Simulation summary

formula  symmetry  case  method  remark  result
silicon dioxide  P3121  α-quartz structure, in biaxial tension in (0001), equal strains in the plane, free along its normal  r2SCAN  past the first instability in r2SCAN  in-plane normal stress in the [2-1-10] direction at the highest stress (tensile positive, compressive negative) 55.9 GPa; in-plane normal stress σ ⊥ [2-1-10] at σ_max (+ for tension) 55.9 GPa; shortest interatomic distance d(Si–O) at the highest stress for pairs that were neighbours before straining 1.79 Å; maximum Si–O bond length at peak stress (bonds as defined in the unstrained crystal) 1.88 Å
carbon  Fd-3m  in biaxial tension in (100), equal strains in the plane, free along its normal  r2SCAN  -  in-plane normal stress in the [010] direction at the highest stress (tensile positive, compressive negative) 115.2 GPa; in-plane normal stress σ ⊥ [010] at σ_max (+ for tension) 115.2 GPa; min. C-C distance at max. stress (neighbors defined at zero strain) 1.79 Å; length of the longest original C–C bond at the stress maximum 1.79 Å
silicon nitride  P63/m  β-Si3N4-type structure, in uniaxial strain normal to (11-20), lateral lattice held  r2SCAN  -  in-plane normal stress in the [0001] direction at the highest stress (tensile positive, compressive negative) 8.86 GPa; in-plane normal stress σ ⊥ [0001] at σ_max (+ for tension) 18.7 GPa; shortest interatomic distance d(Si–N) at the highest stress for pairs that were neighbours before straining 1.75 Å; maximum Si–N bond length at peak stress (bonds as defined in the unstrained crystal) 2.04 Å
gallium(III) arsenide  F-43m  in biaxial tension in (110), equal strains in the plane, free along its normal  r2SCAN  -  in-plane normal stress in the [001] direction at the highest stress (tensile positive, compressive negative) 12.7 GPa; in-plane normal stress σ ⊥ [001] at σ_max (+ for tension) 12.6 GPa; shortest interatomic distance d(Ga–As) at the highest stress for pairs that were neighbours before straining 2.54 Å; maximum Ga–As bond length at peak stress (bonds as defined in the unstrained crystal) 2.84 Å